Simulation summary

compound & system & theory & remark & result \\
\hline
wet chemical oxidation of the Ge-Si bond in SiGe (cluster model GeH(SiH$_{3}$)(OH)-SiH$_{3}$) by aqueous H$_{2}$O$_{2}$ & 3 further explicit waters, etchant at 1 mol/L, multistep oxidation & ωB97M-V/SMD//B3LYP-D4 & this method missed its lab check; the change with temperature is unreliable; ωB97M-V's barriers for Ge and SiGe are far above those from measured etch rates & Gibbs energy barrier at 80 °C (largest rise from the reactants or any minimum reached first) 97.6 kJ/mol; log10 of the Eyring rate per bond in s⁻¹ (80 °C, 1 mol/L of etchant) -1.6 \\
the aqueous cleavage of the Zr-O bond of Zr(OH)3-OSi(OH)3 (a cluster model of a silicate of Zr) by OH⁻ & 3 further explicit waters, etchant at 1 mol/L, hydrolysis & ωB97M-V/SMD//B3LYP-D4 & this method missed its lab check; the change with temperature is unreliable; the metal has fewer neighbors than in many solids, so may react far more easily than its film; the metal may hold too few waters; ωB97M-V's barriers on metals are below measured ones; forms with a further bridge, which can be much lower, were left out & Gibbs energy barrier at 80 °C (largest rise from the reactants or any minimum reached first) 49.8 kJ/mol; log10 of the Eyring rate per bond in s⁻¹ (80 °C, 1 mol/L of etchant) 5.5 \\
In–N bond cleavage in In(OH)$_{2}$(H$_{2}$O)-NH$_{2}$ (a cluster model of InN) by OH⁻ in aqueous solution & 3 further explicit waters, etchant at 1 mol/L, hydrolysis & ωB97M-V/SMD//B3LYP-D4 & this method missed its lab check; the change with temperature is unreliable; the metal has fewer neighbors than in many solids, so may react far more easily than its film; the metal may hold too few waters; ωB97M-V's barriers on metals are below measured ones & Gibbs energy barrier at 80 °C (largest rise from the reactants or any minimum reached first) 27.4 kJ/mol; log10 of the Eyring rate per bond in s⁻¹ (80 °C, 1 mol/L of etchant) 8.8 \\
aqueous cleavage of the Ti-N bond of Ti(OOH)(OH)2-NHTi(OH)3 (a cluster model of titanium nitride in peroxide) by water & 3 further explicit waters, in pure water, hydrolysis & ωB97M-V/SMD//B3LYP-D4 & this method missed its lab check; the change with temperature is unreliable; the metal has fewer neighbors than in many solids, so may react far more easily than its film; the metal may hold too few waters; ωB97M-V's barriers on metals are below measured ones; forms with a further bridge, which can be much lower, were left out & Gibbs energy barrier at 80 °C (largest rise from the reactants or any minimum reached first) 23.7 kJ/mol; log10 of the Eyring rate per bond in s⁻¹ (80 °C, in pure water) 9.4; Gibbs energy barrier at 160 °C (largest rise from the reactants or any minimum reached first) 33.5 kJ/mol; log10 of the Eyring rate per bond in s⁻¹ (160 °C, in pure water) 8.9 \\
the aqueous cleavage of the Y-O bond of YCl2(H2O)-OY(OH)2(H2O) (a cluster model of Y2O3) by H2O2 (keeping its O-O bond) & 3 further explicit waters, etchant at 1 mol/L, a path on which the metal first binds the new group & ωB97M-V/SMD//B3LYP-D4 & this method missed its lab check; the change with temperature is unreliable; the metal has fewer neighbors than in many solids, so may react far more easily than its film; the metal may hold too few waters; ωB97M-V's barriers on metals are below measured ones; forms with a further bridge, which can be much lower, were left out & Gibbs energy barrier at 80 °C (largest rise from the reactants or any minimum reached first) 42.7 kJ/mol; log10 of the Eyring rate per bond in s⁻¹ (80 °C, 1 mol/L of etchant) 6.5 \\
aqueous oxidation of the Ge-Si bond of GeH-Si at a corner of a ten-atom cage cut from silicon and capped with H, as on a (111) face, with Si elsewhere (a cluster model of SiGe) by peracetic acid & 3 further explicit waters, etchant at 1 mol/L, multistep oxidation & ωB97M-V/SMD//B3LYP-D4 & this method missed its lab check; the change with temperature is unreliable; ωB97M-V's barriers for Ge and SiGe are far above those from measured etch rates & Gibbs energy barrier at 80 °C (largest rise from the reactants or any minimum reached first) 125.9 kJ/mol; log10 of the Eyring rate per bond in s⁻¹ (80 °C, 1 mol/L of etchant) -5.8 \\
splitting of the silicon–chlorine bond of Si(SiH$_{3}$)$_{3}$–Cl (a cluster mimicking silicon etched with a halogen) by OH⁻ in water & 3 further explicit waters, etchant at 1 mol/L, direct path with no adduct & ωB97M-V/SMD//B3LYP-D4 & this method missed its lab check; the change with temperature is unreliable; rough, as its top isn't a saddle & Gibbs energy barrier at 80 °C (largest rise from the reactants or any minimum reached first) 50.8 kJ/mol; log10 of the Eyring rate per bond in s⁻¹ (80 °C, 1 mol/L of etchant) 5.4 \\
hydrolysis of the Si–C bond in the SiCN cluster model Si(NH$_{2}$)$_{3}$-CH$_{2}$SiH$_{3}$ by H2O in aqueous solution & 3 further explicit waters, in pure water, associative path & ωB97M-V/SMD//B3LYP-D4 & this method missed its lab check; the change with temperature is unreliable; probably overstates the barrier, as another protonated group would leave first & Gibbs energy barrier at 80 °C (largest rise from the reactants or any minimum reached first, even off the path) 133.2 kJ/mol; log10 of the Eyring rate per bond in s⁻¹ (80 °C, in pure water) -6.8; Gibbs energy barrier at 160 °C (largest rise from the reactants or any minimum reached first, even off the path) 136.2 kJ/mol; log10 of the Eyring rate per bond in s⁻¹ (160 °C, in pure water) -3.5 \\
the aqueous oxidation of the Si-Ge bond of SiH2(GeH3)-GeH3 (a cluster model of SiGe) by ClO⁻ & 3 further explicit waters, etchant at 1 mol/L, multistep oxidation & ωB97M-V/SMD//B3LYP-D4 & this method missed its lab check; the change with temperature is unreliable; ωB97M-V's barriers for Ge and SiGe are far above those from measured etch rates & Gibbs energy barrier at 80 °C (largest rise from the reactants or any minimum reached first) 70.2 kJ/mol; log10 of the Eyring rate per bond in s⁻¹ (80 °C, 1 mol/L of etchant) 2.5 \\
the aqueous oxidation of the Ge-H bond of GeH(GeH3)2-H (a cluster model of germanium) by H2O2 with HCl & 3 further explicit waters, etchant at 1 mol/L, its parts already together, one-step oxidation & ωB97M-V/SMD//B3LYP-D4 & this method missed its lab check; the change with temperature is unreliable; B3LYP-D4 and ωB97M-V disagree, so the saddle may be misplaced; ωB97M-V's barriers for Ge and SiGe are far above those from measured etch rates & Gibbs energy barrier at 80 °C (largest rise from the reactants or any minimum reached first) 135.6 kJ/mol; log10 of the Eyring rate per bond in s⁻¹ (80 °C, 1 mol/L of preassociated etchant) -7.2 \\
the aqueous cleavage of the Si-Si bond of SiH2(OH)-Si(OH)3 (a cluster model of silicon) by HF2⁻ & 3 further explicit waters, etchant at 1 mol/L, associative path & ωB97M-V/SMD//B3LYP-D4 & this method missed its lab check; the change with temperature is unreliable; B3LYP-D4 and ωB97M-V disagree, so the saddle may be misplaced & Gibbs energy barrier at 80 °C (largest rise from the reactants or any minimum reached first) 84.4 kJ/mol; log10 of the Eyring rate per bond in s⁻¹ (80 °C, 1 mol/L of etchant) 0.4 \\
Si–O bond cleavage in Si(OSiH$_{3}$)$_{2}$(OH)-OSiH$_{3}$ (a cluster model of SiO$_{2}$) by H$_{2}$F$_{3}$⁻ in aqueous solution & 3 further explicit waters, etchant at 1 mol/L, associative path & ωB97M-V/SMD//B3LYP-D4 & this method missed its lab check; the change with temperature is unreliable & Gibbs energy barrier at 80 °C (largest rise from the reactants or any minimum reached first) 55.8 kJ/mol; log10 of the Eyring rate per bond in s⁻¹ (80 °C, 1 mol/L of etchant) 4.6 \\
aqueous cleavage of the Si-F bond of Si(OSiH3)3-F (a cluster model of fluorinated SiO2) by H3PO4 & 3 further explicit waters, etchant at 1 mol/L, associative path & ωB97M-V/SMD//B3LYP-D4 & this method missed its lab check; the change with temperature is unreliable & Gibbs energy barrier at 80 °C (largest rise from the reactants or any minimum reached first) 86.6 kJ/mol; log10 of the Eyring rate per bond in s⁻¹ (80 °C, 1 mol/L of etchant) 0.1; Gibbs energy barrier at 160 °C (largest rise from the reactants or any minimum reached first) 106.1 kJ/mol; log10 of the Eyring rate per bond in s⁻¹ (160 °C, 1 mol/L of etchant) 0.2 \\
acid hydrolysis of the Ge–Si bond in the SiGe cluster model Ge(SiH$_{3}$)(OH)$_{2}$-SiH$_{3}$ by aqueous H$_{3}$O⁺ & 3 further explicit waters, etchant at 1 mol/L, direct path with no adduct & ωB97M-V/SMD//B3LYP-D4 & this method missed its lab check; the change with temperature is unreliable; probably too high, as the hydronium must stay beside the bond; ωB97M-V's barriers for Ge and SiGe are far above those from measured etch rates & Gibbs energy barrier at 80 °C (largest rise from the reactants or any minimum reached first) 205.7 kJ/mol; log10 of the Eyring rate per bond in s⁻¹ (80 °C, 1 mol/L of etchant) -17.6; Gibbs energy barrier at 160 °C (largest rise from the reactants or any minimum reached first) 223.2 kJ/mol; log10 of the Eyring rate per bond in s⁻¹ (160 °C, 1 mol/L of etchant) -14.0 \\
aqueous oxidation of the Si-C bond of SiF3-CH3 (a cluster model of a low-k organosilicate) by peracetic acid & 3 further explicit waters, etchant at 1 mol/L, multistep oxidation & ωB97M-V/SMD//B3LYP-D4 & this method missed its lab check; the change with temperature is unreliable; probably too high, as this functional overestimates saddles with a long O-O bond & Gibbs energy barrier at 80 °C (largest rise from the reactants or any minimum reached first) 150.3 kJ/mol; log10 of the Eyring rate per bond in s⁻¹ (80 °C, 1 mol/L of etchant) -9.4 \\
Zr–O bond cleavage in ZrF$_{3}$-OZr(OH)$_{3}$ (a cluster model of ZrO$_{2}$) by HF$_{2}$⁻ in aqueous solution & 3 further explicit waters, etchant at 1 mol/L, a path on which the metal first binds the new group & ωB97M-V/SMD//B3LYP-D4 & this method missed its lab check; the change with temperature is unreliable; the metal has fewer neighbors than in many solids, so may react far more easily than its film; the metal may hold too few waters; ωB97M-V's barriers on metals are below measured ones; forms with a further bridge, which can be much lower, were left out & Gibbs energy barrier at 80 °C (largest rise from the reactants or any minimum reached first) 50.5 kJ/mol; log10 of the Eyring rate per bond in s⁻¹ (80 °C, 1 mol/L of etchant) 5.4 \\